First-principles data

Pt3Cu5 in No. 65, point defect V_Pt^{0} (next to 10 Cu and 2 Pt), 32-atom cell, Pt-rich; GGA-PBEsol; formation energy 1.72 eV
RuCu2O5 in C2/m, neutral Cu vacancy (5-fold site), 32-atom cell, from the pure elements; SevenNet-0 (machine-learned potential); formation energy 1.10 eV
Hf4SSe4Te3 in No. 1, point defect V_Se^{0} (site 2 of 4), 24-atom cell, from the pure elements; rVV10 (remark: doubtful: it relaxed to a cell whose proportions differ from the given one's by over 8%); formation energy 3.77 eV
Sr2Zn4InAl3 in No. 115, point defect Al_Zn^{0} (site 1 of 3), 30-atom cell, from the pure elements; HSE (remark: doubtful: it includes the strain energy of another functional's geometry); formation energy -0.19 eV
rubidium hydrogen sulfide in No. 63, point defect S_i^{0}, 24-atom cell, from the pure elements; HSE (remark: doubtful: it includes the strain energy of another functional's geometry); formation energy 0.54 eV
Pt7Ge in No. 225, point defect Ge_Pt^{0} (next to 12 Pt), 32-atom cell, Pt-rich; r²SCAN; formation energy 0.58 eV
KMg4Sb3 in P4/mmm, neutral K vacancy, 32-atom cell, from the pure elements; optB86b-vdW (remark: doubtful: it includes the strain energy of another functional's geometry); formation energy 2.59 eV
HfRh6SiP3 in No. 174, point defect V_P^{0}, 33-atom cell, from the pure elements; r²SCAN; formation energy 3.13 eV
Ti2Nb4CN5 in No. 1, point defect V_Nb^{0} (site 1 of 4), 36-atom cell, from the pure elements; HSE (remark: doubtful: it includes the strain energy of another functional's geometry); formation energy 1.41 eV
Cs2AuCdO in No. 2, point defect V_Cs^{0} (3-fold site), 30-atom cell, from the pure elements; r²SCAN; formation energy 1.49 eV
MgPt6Bi in No. 123, point defect Bi_Pt^{0} (next to 4 Bi and 8 Pt), 32-atom cell, from the pure elements; r2SCAN+D3(BJ); formation energy 2.99 eV
LaAg5Zn7 in C2, neutral Zn vacancy (next to 4 Ag, 2 La and 6 Zn), 26-atom cell, from the pure elements; PET-OMat-S (machine-learned potential); formation energy 0.50 eV